Simulation summary

Q: What does LDA on r²SCAN+rVV10 geometries give for a free-standing (112) slab of tetragonal (P42/nmc) HfO2 with 12 cation layers (indices based on a 3.6 × 3.6 × 5.2 Å unit cell, bare surfaces, symmetry preserved) (remark: not checked against measurements; keeps its phase only while its symmetry is held)?
A: The γ_surf (mean of both faces) is 1.9 J m-2, the E − E(bulk monoclinic P21/c) is 477.1 meV per cation and the vacuum-level difference ΔE_vac between the two sides (absolute value) is 0.00 eV.

Q: What does r²SCAN+rVV10 give for a free-standing (-111) film of 5 cation layers cut from monoclinic (P21/c) Hf0.5Zr0.5O2 (Hf and Zr in alternate planes, with 2 H2O taken up on each face per 44 Å² cell) (remark: this method missed its lab check)?
A: The γ_surf (mean of both faces, relative to the crystal and free H2O at 0 K) is 0.3 J m-2 and the total-energy change on adsorption per H2O added to the pristine slab (negative if stabilizing) is -1.499 eV.

Task: estimate the one-shot HSE06 on r²SCAN+rVV10 orbitals and geometries result for a freestanding (010)-oriented monoclinic ZrO2 (P21/c) thin film with a thickness of 5 cation layers (adsorbate-free) (remark: not checked against measurements; it may have no barrier to the lower form; only metastable).
Answer: γ_surf (mean of both faces) 1.6 J m-2 and E − E(bulk monoclinic P21/c) 545.9 meV per cation